Simulation summary

β-ZrF₄(100) + 1 ZrF₄ unit, reaction Zr* + PEt3(g) → Zr(PEt3)* at the added Zr atom (originally bonded to 6 F), 1.54 nm² surface cell by RPBE//r2SCAN+rVV10 (remark: not checked against measurements; a state may be metastable) → energy change on ligand uptake -0.21 eV
cubic diamond (C), point defect Cd_C, charge -1, spin 1/2, about C3v symmetry, nucleus: C with 3 C at 1.48 to 1.50 Å and 1 Cd at 1.90 Å, 3.09 Å from the atom with the most spin, mean of 3 alike by HSE → carbon-13 contact hyperfine coupling 4.41 MHz, b(¹³C) (where A∥ = a + 2b) 6.53 MHz, atomic spin population (Voronoi partitioning) 0.049 electrons, s-projected spin magnetization within the atom's PAW sphere 0.002 electrons, p-orbital spin population in the atom's PAW sphere 0.032 electrons
ferroelectric Pca2_1 HfO₂(001) film sandwiched between Ti-terminated TiN(111) electrodes under short-circuit conditions, 8 cation planes thick, rock-salt TiN strained to fit the film, abrupt single-domain model, polarization counted from cubic fluorite, with 1 O removed for each outermost cation at its top interface by LDA on r2SCAN+rVV10 geometries (remark: not checked against measurements; electrons in the film probably pin an interface's barrier) → difference in average electron barrier height of the two interfaces (polarization up minus down) -0.50 eV
SiO₂(101) (α-cristobalite, 4.9 single silanols/nm²), band of the Si-O stretch of O bonded to Si and Zn (one mode per cell) at the reacting site after the step Zn-O-H* + HfCl4 → Zn-O-HfCl3* + HCl (earlier: ZnMe2 binds at O-H and loses Me as CH4, then H2O replaces the grafted group's Me with OH, releasing CH4), cell area 1.6 nm² by GGA-PBEsol (remark: not checked against measurements; the product may have lower forms) → per-cell infrared absorption intensity for light polarized normal to the surface 140 km/mol
a-SiOCN containing 11 at.% H (Si₄₀O₄₀N₁₈C₁₀H₁₄ cell), reaction Si-O + H2S → Si-SH + H-O of one molecule with one Si-O bond, local geometry of one site selected for a low transition state: Si–O 1.63 Å, Si–O–Si 156°, 4 O nearest neighbours at the attacked Si, 2 Si at the leaving O by PBE0-D3(BJ) on r2SCAN+rVV10 geometries (remark: the same calculation in r2SCAN+rVV10 missed its lab check on reaction energies; the glass is a bond-switching model) → reaction energy relative to the gas-phase molecule and the pristine glass (negative = exothermic) 0.05 eV
zinc-blende SiGe, Hᵢ-C_Si, atomically ordered alloy, net magnetization 1 μB/cell (q = 0), 0 μB/cell (q = -1), metastable structure at q = -1 by HSE (remark: the same atoms are lower as another defect; such values missed their lab check) → E(q = 0, R_eq of q = -1) − E(q = 0, R_eq of q = 0) 0.22 eV, HR factor, q = 0, starting at the q = -1 geometry 15, effective phonon energy ħΩ in charge state 0, along the 0/-1 configuration coordinate 15 meV, E(q = -1, R_eq of q = 0) − E(q = -1, R_eq of q = -1) 0.15 eV, HR factor, q = -1, starting at the q = 0 geometry 11, effective phonon energy ħΩ in charge state -1, along the 0/-1 configuration coordinate 14 meV
TiN(100) with Si in place of one N atom 2.1 Å below the surface by r2SCAN+rVV10 on rescaled rev-vdW-DF2 geometries (remark: the same calculation in rev-vdW-DF2 missed its lab check on pure metals; reference state: run without spin, though it may be magnetic) → segregation energy relative to the equivalent site 4.3 Å below the surface (negative if this site is favored) -0.32 eV
BN (101̄0) (space group #194), layered hexagonal structure, 17.3 Å slab, cut between atomic planes 1.44 Å apart, with B and N outermost on both sides, reconstructed in a cell of 2.50 × 13.05 Å, for the B atom 0.04 Å below the outermost atom by r2SCAN+rVV10 (remark: the clean faces are a reconstruction, which may need heat to form; may depend on the slab's thickness; the slab may have begun to change phase, so it may depend on the thickness) → q_Bader 2.27 e, d_min(B-N) 1.451 Å